Computed values

Mg in place of one Ti atom 1.1 Å below the Si/Ti-terminated Ti5Si3(0001) surface | rev-vdW-DF2 | h_Mg above the clean-surface top atomic plane: -0.99 angstrom | off-site relaxation distance of magnesium: 0.14 angstrom | shortest d(Mg–Si): 2.61 angstrom | shortest d(Mg–Ti): 2.83 angstrom | q_Bader(Mg): 1.48 e | maximum host-atom displacement Δr_max: 0.11 angstrom